rev-vdW-DF2 predicts that tetragonal LiBr (lithium bromide) (I4/mmm, tetragonal) has a calculated density of 2.958 g cm⁻³, an average nearest-neighbour interatomic distance of 2.617 Å, a length of lattice vector a of 3.746 Å, a unit cell dimension c of 13.90 Å and a mean Br-site bond distance (CN = 5) of 2.662 Å. Measurements on LiBr (Fm-3m) find a density of 3464 kg/m³ (298 K).
PBE predicts that cubic CuO4S (F-43m, cubic) has a calculated density of 2.155 g cm⁻³, an average nearest-neighbour interatomic distance of 1.555 Å, a length of lattice vector a of 7.894 Å and a mean Cu-site bond distance (CN = 4) of 1.940 Å. Experimentally, CuO4S (chalcocyanite, Pnma) has a density of 3.902 g/cm³ (synthetic, from X-ray cell).
PBE gives trigonal COTaW (P3m1, trigonal) a calculated density of 12.66 g cm⁻³, an average nearest-neighbour interatomic distance of 2.049 Å, a length of lattice vector a of 3.031 Å, a unit cell dimension c of 6.476 Å and a mean O-site bond distance (CN = 4) of 2.160 Å.
PBE predicts that tetragonal BaSnO2 (barium tin oxide) (P4mm, tetragonal) (-0.75% biaxial strain parallel to (001)) has a calculated density of 6.140 g cm⁻³, an average nearest-neighbour interatomic distance of 2.335 Å, a minimum distance from Sn to its nearest neighbors of 2.236 Å, a longest Sn bond length in the first coordination shell of 2.236 Å and a strain perpendicular to the (001) plane of 1.947 %.
PBE predicts that orthorhombic intermetallic Ag4Pd (Ccce, orthorhombic) has a calculated density of 9.214 g cm⁻³, an average nearest-neighbour interatomic distance of 2.713 Å, a length of lattice vector a of 5.563 Å, a lattice parameter b of 12.60 Å, a unit cell dimension c of 5.533 Å and a mean Pd-site bond distance (CN = 4) of 2.713 Å.
PBE predicts that trigonal Br2ClInNa2 (P3m1, trigonal) has a calculated density of 3.377 g cm⁻³, an average nearest-neighbour interatomic distance of 3.011 Å, a length of lattice vector a of 4.300 Å, a unit cell dimension c of 10.93 Å and a mean In-site bond distance (CN = 6) of 3.262 Å.
PBEsol gives InAl3P2As2 (Fmm2) a calculated density of 3.715 g cm⁻³, an average nearest-neighbour interatomic distance of 2.421 Å, a length of lattice vector a of 8.009 Å, a lattice parameter b of 8.031 Å and a unit cell dimension c of 22.66 Å.
PBEsol predicts that orthorhombic ordered Co2Ge0.5Si0.5 (Pmc2_1, orthorhombic) has a calculated density of 8.726 g cm⁻³, an average nearest-neighbour interatomic distance of 2.306 Å, a length of lattice vector a of 3.717 Å, a lattice parameter b of 7.055 Å, a unit cell dimension c of 4.883 Å and a mean Co-site bond distance (CN = 13) of 2.522 Å.